{"compound": "aqueous conversion of [SbCl4(H2O)]⁻ (distorted square pyramidal, singlet) to [SbCl4]⁻ (seesaw, singlet)", "system": "atom balance closed with H2O(liq)", "method": "ωB97M-V/SMD//B3LYP-D4 with no outer waters", "remark": "not checked against measurements", "standard-state Gibbs free energy change (25 °C) [kJ/mol]": -10.6}
{"compound": "Au_5 cluster on the clean distorted cubic TaN(100) surface", "system": "lowest-energy structure lying parallel to the surface", "method": "PBEsol", "remark": "the thin slab's layers came apart, and that gain counts as binding; a soft, vacancy-free slab, unlike the real crystal", "shortest Au-Au distance in the cluster [Å]": 2.83, "min. distance to a surface tantalum atom [Å]": 2.61, "cluster net charge from Bader analysis [e]": -2.21, "sum of the Hirshfeld spin moments of the cluster atoms [μ_B]": 0.0, "binding energy of the cluster to the surface, relative to the free cluster in the same frozen geometry (positive if bound) [eV]": 8.71}
{"compound": "polar orthorhombic ZrO2", "system": "Ag on the Zr site", "method": "r2SCAN", "remark": "the spin is unsure", "no. of unpaired e⁻ (charge +1)": 0.0, "no. of unpaired e⁻ (charge 0)": 1, "no. of unpaired e⁻ (charge -1)": 0.0, "no. of unpaired e⁻ (charge -2)": 1, "no. of unpaired e⁻ (charge -3)": 0.0, "Ag local moment for q = 0 (PAW sphere) [μ_B]": 0.22}
{"compound": "Sn in place of one Nb atom 0.7 Å below the Si-terminated NbSi2(10-12) surface", "system": "Sn relaxes off the site", "method": "BEEF-vdW on rescaled rev-vdW-DF2 geometries", "remark": "the same calculation in rev-vdW-DF2 missed its lab check on pure metals", "ΔE_sub for host + α-Sn(s) → Sn-substituted host + Nb(s) [eV]": 1.45, "segregation energy E_seg with respect to the same type of site at a depth of 4.1 Å (negative if this site is favoured) [eV]": -3.27}